{"formula": "In-Ga-Zn oxide (amorphous, 1:1:2 metal atomic ratio)", "case": "O atom (of a hydroxyl; neighbours Zn at 2.00 Å (which has 4 O), Zn at 2.04 Å (4 O), In at 2.39 Å (6 O); H at 0.967 Å; 0.97 Å from the defect) at an O vacancy holding two H (charge +2; as one H on metal and a hydroxyl; the missing O was bonded to 2 In and 2 Zn; nearest metals In at 2.0 Å, Zn at 2.5 Å, In at 2.8 Å, Zn at 3.1 Å and Zn at 3.5 Å)", "xc": "DFT (r2SCAN)", "remark": "such values missed their lab check; a learned potential made the glass", "¹⁷O quadrupole coupling constant (C_Q) [MHz]": -6.31, "asymmetry parameter of the nuclear quadrupole interaction": 0.22}
{"formula": "free-standing (112) slab of tetragonal (P42/nmc) Hf0.5Zr0.5O2 with 8 cation layers", "case": "orientation given for a 3.6 Å × 3.6 Å × 5.2 Å cell, alternating hafnium and zirconium planes, 1×2 lateral cell, bare surfaces", "xc": "r2SCAN+rVV10", "remark": "not checked against measurements", "parent bulk phase energy with the monoclinic (P21/c) bulk set to zero [meV per cation]": 94.9}
{"formula": "(111) face of silicon with F at a coverage of 0.9 nm⁻² substituting for H in an original termination of one H per outermost atom", "case": "recoil ejection of F from the surface, outermost F atom with 1 F-Si bond to the surface, recoil along the outward surface normal, 1.15 nm² cell, 0 K", "xc": "r2SCAN molecular dynamics", "remark": "this method missed its lab check on differences between elements' cohesive energies", "energy threshold for recoil-induced ejection (E_thr) [eV]": 6.50, "threshold recoil energy as a multiple of the removal energy without relaxation": 1.12}
{"formula": "Y-doped wurtzite AlN with Y on 8.33% of cation sites", "case": "zero external stress, random alloy modelled by one Al44Y4N48 SQS", "xc": "r2SCAN+rVV10", "remark": "this method missed its lab check", "thickness-extensional coupling factor squared, k_t² [%]": 8.9}
{"formula": "α-cristobalite SiO2(101) with 4.9 single silanols per nm²", "case": "Hf atom (in Cl3H2Hf2O3; bonded to 3 O, and to 2 O of the surface) of the adsorbed product of the step Hf-O-H* + HfCl4 → Hf-O-HfCl3* + HCl (earlier: HfCl4 binds at O-H and loses Cl as HCl, then H2O replaces the grafted group's Cl with OH, releasing HCl (three times)), coverage 0.61 per nm²", "xc": "r2SCAN ΔSCF on r2SCAN+rVV10 geometries", "remark": "its lab check passed, but had no case like this; its calibration, in a metal, may not carry over; the product may have lower forms; less sure for a transition metal in a compound", "hafnium 4f7/2 ionisation energy referred to the adsorbate-free surface's vacuum level after calibration against a single measured line [eV]": 23.10}
{"formula": "gaseous FeF(CO)2", "case": "name: dicarbonylfluoroiron", "xc": "PBE0-D3(BJ)//ωB97X-D3(BJ)", "remark": "not checked against measurements; a ground state's spin is unsure", "vertical ionisation energy (VIE) [eV]": 8.25, "adiabatic IP [eV]": 7.72, "electron affinity (vertical) [eV]": 1.48, "adiabatic electron affinity [eV]": 1.87}
{"formula": "(2×1)-reconstructed Ge(100) surface with each dimer atom capped by a single H", "case": "band of the torsion of CH3 bonded to N (4 modes per cell) at the reacting site after the step Ge-H* + Hf(NEtMe)4 → Ge-Hf(NEtMe)3* + HNEtMe, cell area 1.3 nm²", "xc": "r2SCAN+rVV10", "remark": "not checked against measurements; this method's intensities are noisy on Si and Ge, and weak ones by twofold or more; the product may have lower forms", "IR intensity per cell with the field normal to the surface [km/mol]": 5.7}
{"formula": "clean platinum (111) surface", "case": "tricarbonyl(2,3-dimethylbutadiene)ruthenium adsorbed, 1.07 nm² supercell", "xc": "r2SCAN+rVV10", "remark": "its electronic state is in doubt; the adsorbed molecule has a nearly broken bond", "shift in the slab cell's dipole moment caused by adsorption (positive end towards vacuum counted as positive) [e Å]": 0.82, "adsorption-induced work function change [eV]": -1.38, "ΔE_ZPE of adsorption [eV]": 0.00, "ΔS_ads^harm at 250 °C, 1 bar [J/(mol K)]": -231}
{"formula": "cubic Y2O3", "sg": "Ia-3", "case": "F on O's site next to N on O's site, charge 0, C1 symmetry, atom: the defect's N, with 4 Y as neighbours", "xc": "DFT (r2SCAN)", "largest wavenumber from the one-atom partial Hessian (rest of the lattice frozen) [cm^-1]": 596, "single-atom vibrational frequency along the axis of intermediate stiffness with all other atoms frozen [cm^-1]": 476, "Einstein wavenumber along the softest principal axis (all other atoms fixed) [cm^-1]": 466}
{"formula": "[Pb(H2PO4)(H2O)4]⁺ = [Pb(HPO4)(H2O)3] + H2O + H⁺ (aqueous)", "case": "ligand, in any protonation state: phosphate", "xc": "ωB97M-V/C-PCM//B3LYP-D4 with no outer waters and a literature proton hydration energy", "remark": "the same calculation in ωB97M-V/SMD missed its lab check", "ionisation constant pKa at 25 °C": 3.0}
{"formula": "Ru(cyclo[CCHCHCHCH])Cp adsorbed on Ru/Si-terminated CsCl-type RuSi(110)", "xc": "RPBE//rev-vdW-DF2", "remark": "the same calculation in rev-vdW-DF2 missed its lab check", "formation energy E_f with respect to solid ruthenium and gaseous CH4 and H2 [eV]": 13.56}
{"formula": "hafnon (hafnium orthosilicate)", "case": "pair made of Y substituting for Hf and H in an interstitial position, charge 0, C1 symmetry, local vibrational mode: the highest of 4, mainly a stretch of O-H", "xc": "RPBE at r2SCAN's lattice", "remark": "rough, as the stretch pulls hard on its neighbours", "harmonic vibrational frequency [cm^-1]": 3108}
{"formula": "a free-standing (001) film of 6 cation layers cut from polar orthorhombic (Pca21) ZrO2", "case": "polar axis c, 1×2 cell, with 2 × (OH⁻ added on the positive face and H⁺ added on the negative face), doped with 1 Ge for Zr per 53 Å² cell, dopants in the outermost cation layer at the polarization's positive face", "xc": "LDA on r2SCAN+rVV10 geometries", "remark": "not checked against measurements", "Ge solution energy with rutile GeO2 as reactant and monoclinic ZrO2 as product [eV per Ge]": -0.322}
{"formula": "gas-phase reaction Cr(C6H6)(CO)3 → Cr(CO)3 + C6H6", "xc": "CCSD(T)//PBE0-D3(BJ)", "remark": "not checked against measurements; a ground state's spin is unsure; the program warned about an electronic state", "ΔH_diss(298 K) of the bond [kJ/mol]": 358.6}
{"formula": "RhCl(PF3)2* + Si* → Rh(PF3)2* + SiCl* on Rh(111) (10.2 Si/nm² precoverage)", "case": "surface cell area 1.57 nm²", "xc": "rev-vdW-DF2", "remark": "this method missed its lab check on clean surfaces' barriers; the clean surface's value is doubtful; the barrier may be too low, as DFT didn't follow the whole path; the clean surface's cell may differ in width", "difference in gas-referenced transition-state energy between the covered and clean surfaces (covered − clean) [eV]": 0.45}
{"formula": "H-atom loss on electron ionization of gaseous MoH2 (products: MoH⁺ + H + 2 e⁻)", "xc": "ωB97M-V//ωB97X-D3(BJ)", "remark": "not checked against measurements", "0 K thermochemical threshold energy [eV]": 9.92}
{"formula": "bare β-Si3N4(0001)", "case": "C atom (bonded to H and 2 C, and to N of the surface) of intact adsorbed RuCp2, coverage 0.67 per nm²", "xc": "HSE06 ΔSCF on r2SCAN+rVV10 geometries", "remark": "not checked against measurements; the surface is metastable, as it has a lower form; partly dissociated, with a bond stretched by over 18%", "core-level C 1s binding-energy shift (relative to C bonded to H, 2 C and Ru in gaseous RuCp2) [eV]": 1.41}
{"formula": "clean (-111) face of HfO2 in the monoclinic phase", "case": "surface O atom (bonded to 3 Hf, and to Si of the adsorbate; 0.2 Å below the adsorbate-free surface's top heavy atom) beside reacted Si2Cl6 (split into Cl4Si2 (on Hf and O) and 2 × Cl (on Hf)), surface concentration Γ = 0.76 nm⁻²", "xc": "r2SCAN on r2SCAN+rVV10 geometries", "remark": "other products may be lower", "ground-state Bader charge of O [e]": -1.54, "Bader charge of O with the core hole (hole charge included) [e]": -0.92}
{"formula": "aluminum (Al)", "sg": "Fm-3m, cubic", "case": "decohesion at a (111) layer of platinum atoms substituting for aluminum, 1 Pt per 4 primitive in-plane unit cells (planar density 3.63 × 10¹⁴ cm⁻²), electrically neutral cell, fracture plane between layers initially 2.30 Å apart", "xc": "PBEsol on rescaled r2SCAN geometries", "remark": "not checked against measurements", "change in the work of rigid separation from the pure host value, per platinum atom [eV]": 0.30, "maximum traction under rigid separation (estimated at the r2SCAN peak-traction opening) [GPa]": 14.0, "relative change in peak traction compared with the pure crystal, estimated at the r2SCAN peak opening [%]": 15.3}
{"formula": "isolated neutral In–Lu atom pair", "case": "lowest of the calculated electronic states", "xc": "scalar-relativistic r2SCAN", "gap from the lowest to the next electron configuration found with the atoms 1.5 Å apart [eV]": 0.06, "gap from the lowest to the next electron configuration found with the atoms 1.6 Å apart [eV]": 0.14, "gap from the lowest to the next electron configuration found with the atoms 1.8 Å apart [eV]": 0.02, "gap from the lowest to the next electron configuration found with the atoms 2 Å apart [eV]": 0.28, "gap from the lowest to the next electron configuration found with the atoms 2.2 Å apart [eV]": 0.65, "gap from the lowest to the next electron configuration found with the atoms 2.4 Å apart [eV]": 0.93}
{"formula": "porous organosilicate glass (SiCOH) with a CH3:Si ratio of 2:3 (Si27C18O45H54 model)", "case": "one CH4 molecule", "xc": "PBE0-D3(BJ) on r2SCAN+rVV10 geometries", "remark": "not checked against measurements; the glass is a bond-switching model", "E_sol (most stable site, vs. free gas, < 0 if bound, median of 5 cells) [eV]": -0.27}
{"formula": "parallel vdW bilayer with the lower MoS2 layer on AbA sites and the upper WS2 layer on CaC sites", "case": "stacking written from the bottom layer up, anion sites capitalized, lattice mismatch fully accommodated by strain, field-effect doping with two symmetric gates, 300 K electronic temperature, no relaxation upon doping", "xc": "r2SCAN+rVV10", "remark": "not checked against measurements", "ΔFel relative to AbA BcB stacking (ne = 3×10¹³ cm⁻²) [meV per unit cell]": 0.22}
{"formula": "Ga2O3 in the amorphous phase", "case": "O atom (neighbours Ga at 1.78 Å (which has 4 O), Ga at 1.78 Å (4 O); 3.63 Å from the defect) at an O vacancy (charge 0; the missing O was bonded to 3 Ga; nearest metals Ga at 1.3 Å, Ga at 1.7 Å, Ga at 2.4 Å, Ga at 3.3 Å and Ga at 3.7 Å), convolved with a 1 eV broadening function, energies calibrated on the observed peak of ZnO", "xc": "r2SCAN with a full core hole", "remark": "such values missed their lab check; a learned potential made the glass", "O K-edge XANES onset energy at σ = 0.25 Mb [eV]": 531.52, "O K-edge XAS centroid (528–548 eV) [eV]": 538.74, "position of the 1st of 4 absorption peaks at the O K edge [eV]": 533.3, "absorption peak position E_peak at the O K edge (peak 2 of 4) [eV]": 535.9, "O K-edge XAS peak energy E_peak (3rd of 4) [eV]": 539.4, "O K-edge NEXAFS peak position (4th of 4) [eV]": 543.7}
{"formula": "YAG (Y3Al5O12)", "sg": "Ia-3d", "case": "C on Y's site, with the pure elements as reservoirs", "xc": "rev-vdW-DF2 with HSE06 band edges", "remark": "not checked against measurements", "formation energy with the Fermi level at midgap [eV]": 11.67, "most stable charge state with the Fermi level at midgap [e]": 1}